Computed values

1. Al(N(CH$_3$)$_2$)(C$_2$H$_5$)$_2$/Al$_3$Ta(110) (Al-terminated): optB88-vdW//rev-vdW-DF2 (remark: the same calculation in rev-vdW-DF2 missed its lab check on binding energies; some starts fell apart, so it may be short-lived) ΔG$_{ads}$ (harmonic approximation, 200 °C, 10 Pa) -0.53 eV, ΔG$_{ads}$ (harmonic approximation, 300 °C, 10 Pa) -0.21 eV, ΔG$_{ads}$ (harmonic approximation, 400 °C, 10 Pa) 0.11 eV
2. hydroxylated monoclinic HfO2(-111), with 2.3 terminal OH and 2.3 bridging OH per nm², then modified (OH replaced by Cl: 0.8 per nm²), recoil ejection of Cl from the surface, primary knock-on atom Cl in the topmost position, 3 Cl–Hf bonds to the slab, directed along the normal toward vacuum, 1.31 nm² cell, 0 K: PBEsol on r²SCAN geometries (remark: not checked against measurements) neutral Cl removal energy at frozen geometry 5.58 eV
3. gas-phase dissociation Ta(OMe)5⁻ → Ta(OMe)4⁻ + OCH3: ωB97M-V//ωB97X-D3(BJ) (remark: not checked against measurements; the ion is at best metastable) reaction energy for dissociation at 0 K 3.49 eV
4. InGaZnO$_4$ (amorphous, low density, 4.75 g/cm³), Zn atom (bonded to 4 O at 1.89 to 2.04 Å), sample 5, generated by quenching, no defect introduced: r²SCAN with semicore states (remark: such values missed their lab check; a learned potential made the glass) ⁶⁷Zn quadrupolar coupling constant C_Q 20.7 MHz
5. AlN(10$\bar{1}$0) with NH$_2$ on every surface Al and H on every surface N, one per atom, reaction N-AlMe2* + H → N-AlMe* + CH4 (ligand's removal by a hydrogen atom; following N-H* + AlMe3 → N-AlMe2* + CH4; the grafted Al is bonded to one N and one NH2 of the surface), 0.93 nm² simulation cell: transition-state theory on ωB97M-V//r²SCAN+rVV10 (remark: not checked against measurements) log rate (base 10, s⁻¹ per free site) with the gas at 1 Torr as the initial state, at 100 °C -8.4, log rate (base 10, s⁻¹ per free site) with the gas at 1 Torr as the initial state, at 200 °C -5.5, log rate (base 10, s⁻¹ per free site) with the gas at 1 Torr as the initial state, at 300 °C -3.6, log rate (base 10, s⁻¹ per free site) with the gas at 1 Torr as the initial state, at 400 °C -2.2
6. gaseous SiF2Cl, name: chlorodifluorosilyl radical: ωB97X-D3(BJ) ZPVE 0.199 eV
7. reaction CHNH* → CNH* + H* on Si-terminated ZrSi2(021) (axes c < a < b): harmonic transition-state theory on RPBE//rev-vdW-DF2 lg(k$_{fwd}$/s⁻¹) at 200 °C 1.6, lg(k$_{fwd}$/s⁻¹) at 300 °C 3.5, lg(k$_{fwd}$/s⁻¹) at 400 °C 4.9, log10 of the reverse rate constant in s⁻¹ at 300 °C, per site at unit coverages 7.4
8. pristine Si$_{0.5}$Ge$_{0.5}$(100) with tilted dimers in a p(2×2) arrangement, reaction Ge2H6 → GeH3* + GeH3*, 1.22 nm² periodic slab model: HSE06-D3(BJ)//r²SCAN+rVV10 (remark: not checked against measurements; one random arrangement of the alloy) reaction energy to the adsorbed products, relative to the separated reactants -2.38 eV